Computed values

## substitutional Mn on Al sites at the RuAl(110)/TaN(0001) interface (WC-type TaN, Ta-terminated), solute replacing the most open Al atom, one per 1.51 nm², 6:10 surface-cell coincidence, 24.7° rotation, strain on TaN 1.6% and -0.5%
r²SCAN results
remark: not checked against measurements; an idealized interface, with no sites tried inside the TaN
energy change on moving the solute from a substitutional site in bulk RuAl to the segregation site: 0.14 eV